Computed values

Formula & Symmetry & System & Theory & Remark & Result \\
\hline
Sr$_{2}$Mg$_{2}$ZnHg$_{3}$Si$_{4}$ & P1 & - & PET-OMAD-S (machine-learned potential) & doubtful & mean atomic volume 21.5 Å³ per atom \\
ScSb$_{3}$Se$_{4}$Te$_{2}$ & - & nanosheet, in-plane uniaxial ε = +3%, ⊥ shortest lattice translation & LDA & doubtful & E$_{vac}$ − E$_{VBM}$ 5.88 eV \\
Hg4SSeTe6Zn4 & P1 & - & HSE06 & - & calculated direct gap E$_{g}$,dir 0.675 eV \\
C$_{2}$H$_{8}$IN & C2/m & P = 3 GPa & HSE06+D3(BJ) & - & wavenumber of the lowest-lying optical phonon at the Brillouin zone centre (negative if imaginary) 40.67 cm^-1 \\